First-principles data

Compound, Case, Functional, Remark, Result
OH-terminated amorphous InGaZnO4 (6.9 OH nm⁻²), "F atom (bonded to C; one of 6 alike) of intact adsorbed hexafluoroacetylacetone (enol), adsorbed at a surface density of 0.86 × 10¹⁴ per cm²", HSE06 ΔSCF on r²SCAN+rVV10 geometries, "not checked against measurements; one small patch, and a learned potential made the glass; the surface is metastable, as it has a lower form; at best metastable, as a reacted form is lower; a bond of the surface opens", "ΔE_B(F 1s) vs. F bonded to C in gas-phase Hhfac, mean of 6 alike atoms -1.32 eV"
"aminated m-HfO2(001) surface with bridging NH2 and bridging OH coverages of 3.8 and 3.8 nm⁻², respectively", "F atom (bonded to 2 Hf of the surface) of reacted hexafluorobutadiene (split into C4F5 (on O) and F (on Hf)), adsorbed at a surface density of 0.95 × 10¹⁴ per cm²", HSE06 ΔSCF on r²SCAN+rVV10 geometries, "not checked against measurements; the surface is metastable, as it has a lower form; other products may be lower", "ΔBE F 1s vs. gaseous C4F6 reference (F bonded to C, r(F–C) 1.35 Å) -4.38 eV"